With r²SCAN+rVV10 shifted to the HSE06 gap, we obtain for C3H10I3NO3Pb (#5) a direct optical absorption onset E_onset at 1 μm⁻¹ of 2.88 eV, a calculated absorption edge offset above E_g of 0.06 eV, a direct optical absorption onset E_onset at 10 μm⁻¹ of 2.98 eV, an α at 589 nm (direct transitions only) of 0.00 per μm and a theoretical maximum power conversion efficiency of a 0.5 μm thick solar cell from direct absorption of 5.9 %. With r²SCAN shifted to the HSE06 gap, we obtain for Li2CaPuF8 (I-4) a direct optical absorption onset E_onset at 1 μm⁻¹ of 4.15 eV, a calculated absorption edge offset above E_g of 0.02 eV, a direct optical absorption onset E_onset at 10 μm⁻¹ of 6.25 eV, an α at 589 nm (direct transitions only) of 0.00 per μm and a theoretical maximum power conversion efficiency of a 0.5 μm thick solar cell from direct absorption of 0.0 %. Calculations on Mo2Sb2O11 (#166) with r²SCAN+rVV10 shifted to the HSE06 gap yield a direct optical absorption onset E_onset at 1 μm⁻¹ of 3.97 eV, a calculated absorption edge offset above E_g of 0.12 eV, a direct optical absorption onset E_onset at 10 μm⁻¹ of 4.14 eV, an α at 589 nm (direct transitions only) of 0.00 per μm and a theoretical maximum power conversion efficiency of a 0.5 μm thick solar cell from direct absorption of 0.0 %. With r²SCAN shifted to the HSE06 gap, we obtain for YAB (YAB) (#155) a direct optical absorption onset E_onset at 1 μm⁻¹ of 7.42 eV, a calculated absorption edge offset above E_g of 0.05 eV, a direct optical absorption onset E_onset at 10 μm⁻¹ of 8.06 eV, an α at 589 nm (direct transitions only) of 0.00 per μm and a theoretical maximum power conversion efficiency of a 0.5 μm thick solar cell from direct absorption of 0.0 %. With r²SCAN shifted to the HSE06 gap, we obtain for W2ZnLa2Ba2O12 (#148) a direct optical absorption onset E_onset at 1 μm⁻¹ of 4.83 eV, a calculated absorption edge offset above E_g of 0.08 eV, a direct optical absorption onset E_onset at 10 μm⁻¹ of 4.90 eV, an α at 589 nm (direct transitions only) of 0.00 per μm and a theoretical maximum power conversion efficiency of a 0.5 μm thick solar cell from direct absorption of 0.0 %. Calculations on BAsO3 (#2) with r²SCAN+rVV10 shifted to the HSE06 gap yield a direct optical absorption onset E_onset at 1 μm⁻¹ of 5.79 eV, a calculated absorption edge offset above E_g of 0.22 eV, a direct optical absorption onset E_onset at 10 μm⁻¹ of 5.83 eV, an α at 589 nm (direct transitions only) of 0.00 per μm and a theoretical maximum power conversion efficiency of a 0.5 μm thick solar cell from direct absorption of 0.0 %. Calculations on RbCsGeOS2 (#12) with r²SCAN+rVV10 shifted to the HSE06 gap yield a direct optical absorption onset E_onset at 1 μm⁻¹ of 4.32 eV, a calculated absorption edge offset above E_g of 0.24 eV, a direct optical absorption onset E_onset at 10 μm⁻¹ of 4.99 eV, an α at 589 nm (direct transitions only) of 0.00 per μm and a theoretical maximum power conversion efficiency of a 0.5 μm thick solar cell from direct absorption of 0.0 %. With r²SCAN+rVV10 shifted to the HSE06 gap, we obtain for C8H24Cl2N2O (#15) a direct optical absorption onset E_onset at 1 μm⁻¹ of 6.99 eV, a calculated absorption edge offset above E_g of 0.08 eV, a direct optical absorption onset E_onset at 10 μm⁻¹ of 7.40 eV, an α at 589 nm (direct transitions only) of 0.00 per μm and a theoretical maximum power conversion efficiency of a 0.5 μm thick solar cell from direct absorption of 0.0 %. Calculations on Rb2UBr2Cl4 (C2/m) with r²SCAN+U shifted to the HSE06 gap yield a direct optical absorption onset E_onset at 1 μm⁻¹ of 4.46 eV, a calculated absorption edge offset above E_g of 1.29 eV, a direct optical absorption onset E_onset at 10 μm⁻¹ of 5.42 eV, an α at 589 nm (direct transitions only) of 0.00 per μm and a theoretical maximum power conversion efficiency of a 0.5 μm thick solar cell from direct absorption of 0.5 %. With r²SCAN+U shifted to the HSE06 gap, we obtain for Ni2Li3F7 (#36) a direct optical absorption onset E_onset at 1 μm⁻¹ of 6.51 eV, a calculated absorption edge offset above E_g of 0.15 eV, a direct optical absorption onset E_onset at 10 μm⁻¹ of 6.97 eV, an α at 589 nm (direct transitions only) of 0.00 per μm and a theoretical maximum power conversion efficiency of a 0.5 μm thick solar cell from direct absorption of 0.0 %. Calculations on manganese phosphorus trisulfide (#162) with r²SCAN+rVV10 shifted to the HSE06 gap yield a direct optical absorption onset E_onset at 1 μm⁻¹ of 3.07 eV, a calculated absorption edge offset above E_g of 0.13 eV, a direct optical absorption onset E_onset at 10 μm⁻¹ of 3.64 eV, an α at 589 nm (direct transitions only) of 0.00 per μm and a theoretical maximum power conversion efficiency of a 0.5 μm thick solar cell from direct absorption of 4.1 %. With r²SCAN+U shifted to the HSE06 gap, we obtain for V4O7F5 (#1) a direct optical absorption onset E_onset at 1 μm⁻¹ of 3.00 eV, a calculated absorption edge offset above E_g of 0.18 eV, a direct optical absorption onset E_onset at 10 μm⁻¹ of 3.12 eV, an α at 589 nm (direct transitions only) of 0.00 per μm and a theoretical maximum power conversion efficiency of a 0.5 μm thick solar cell from direct absorption of 4.6 %. With r²SCAN+rVV10 shifted to the HSE06 gap, we obtain for Al2AgKBr8 (#147) a direct optical absorption onset E_onset at 1 μm⁻¹ of 5.26 eV, a calculated absorption edge offset above E_g of 0.83 eV, a direct optical absorption onset E_onset at 10 μm⁻¹ of 5.92 eV, an α at 589 nm (direct transitions only) of 0.00 per μm and a theoretical maximum power conversion efficiency of a 0.5 μm thick solar cell from direct absorption of 0.0 %. Calculations on Na4Ge2S5 (#2) with r²SCAN shifted to the HSE06 gap yield a direct optical absorption onset E_onset at 1 μm⁻¹ of 3.44 eV, a calculated absorption edge offset above E_g of 0.12 eV, a direct optical absorption onset E_onset at 10 μm⁻¹ of 3.69 eV, an α at 589 nm (direct transitions only) of 0.00 per μm and a theoretical maximum power conversion efficiency of a 0.5 μm thick solar cell from direct absorption of 1.4 %. With r²SCAN shifted to the HSE06 gap, we obtain for cesium tetragermanate (#176) a direct optical absorption onset E_onset at 1 μm⁻¹ of 5.32 eV, a calculated absorption edge offset above E_g of 0.66 eV, a direct optical absorption onset E_onset at 10 μm⁻¹ of 5.97 eV, an α at 589 nm (direct transitions only) of 0.00 per μm and a theoretical maximum power conversion efficiency of a 0.5 μm thick solar cell from direct absorption of 0.0 %. With r²SCAN+rVV10 shifted to the HSE06 gap, we obtain for AlH2Cl3 (Cmcm) a direct optical absorption onset E_onset at 1 μm⁻¹ of 6.28 eV, a calculated absorption edge offset above E_g of 0.55 eV, a direct optical absorption onset E_onset at 10 μm⁻¹ of 7.86 eV, an α at 589 nm (direct transitions only) of 0.00 per μm and a theoretical maximum power conversion efficiency of a 0.5 μm thick solar cell from direct absorption of 0.0 %.